DFT results

| Formula | Space group | System | Functional | Result |
|---|---|---|---|---|
| Ga2SeTe2 | Imm2 | uniaxial strain ε = +2.25% along [100] | HSE06 | d_max from Te to its first coordination shell 2.687 Å; average strain perpendicular to the loading direction -0.435 % |
| CdHg4Se3STe | C2221 | +2% biaxial strain in the (010) plane | r²SCAN | d_max from Te to its first coordination shell 2.818 Å; strain along the (010) plane normal -3.146 % |
| Hf3PtS4Te4 | P2/m | +1% (100) biaxial strain | r2SCAN+D3(BJ) | d_max from Te to its first coordination shell 2.948 Å; strain along the (100) plane normal -0.473 % |
| Zr2TaS5Te | Cm | +1% (001) biaxial strain | r2SCAN+D3(BJ) | d_max from Te to its first coordination shell 2.904 Å; strain along the (001) plane normal -0.559 % |